Compound  System  Method  Remark  Transition level above valence band of amorphous ZrO2 (0/-1) [eV]  Transition level below conduction band of amorphous ZrO2 (0/-1) [eV]  Transition level above valence band of amorphous Al2O3 (0/-1) [eV]  Transition level below conduction band of amorphous Al2O3 (0/-1) [eV]
interstitial O near the interface of amorphous ZrO2 on amorphous Al2O3  0.2 Å into the amorphous Al2O3 from interface 2, bonded to 1 Al + 1 O + 2 Zr at charge 0, bonded to 2 Al + 1 Zr at charge -2  HSE06 hybrid DFT  one site in one model; a metastable level; this method missed its lab check  2.42  2.64  2.03  3.41